Simulation summary

Task: estimate the GGA-PBEsol result for Ru5Pt3 (space group Amm2).
Answer: ΔEf 0.06 eV/atom

Task: estimate the HSE result for Cd3HgSTe3 (space group P3m1) (-0.5% uniaxial strain along [11-20]).
Answer: calculated bandgap 0.35 eV

Task: estimate the PET-OMat-S (machine-learned potential) result for Ti2V2CN3 (space group Imm2).
Answer: lowest optical-branch frequency at the BZ center (negative for an imaginary mode) 146.7 1/cm

Q: What does SCAN+rVV10 give for ZrAuZn2 (space group Fm-3m, #225)?
A: The density of states within about 0.2 eV of the Fermi energy is 0.452 states/eV per atom and the average electron speed at the Fermi level is 4.905 10⁵ m/s.

Task: estimate the r²SCAN result for InVO4-V (-3% biaxial strain parallel to (001)).
Answer: strain energy 18.91 meV atom⁻¹ and average in-plane stress (tensile positive) -9.548 GPa

Task: estimate the GGA-PBEsol result for MgZnC4N4S4 (space group I-4, #82).
Answer: elastic constant C33 2.27 GPa, elastic constant C44 2.65 GPa, νH 0.257, longitudinal acoustic velocity (polycrystalline average) 1.969 km/s, isotropic aggregate VS 1.126 km/s and Debye temperature derived from elastic moduli 132.9 K

Q: What does r2SCAN+D3(BJ) give for MgCdSnS3 (space group P3m1, #156) (+1% biaxial strain parallel to (11-20))?
A: The strain energy is 1.642 meV atom⁻¹ and the average in-plane stress (tensile positive) is 1.270 GPa.

Q: What does r²SCAN give for NbW4Mo (space group C2/m, #12) (at a pressure of 4 GPa)?
A: The distance from niobium to the furthest atom in its first coordination sphere is 2.760 angstrom and the volumetric change is -1.349 %.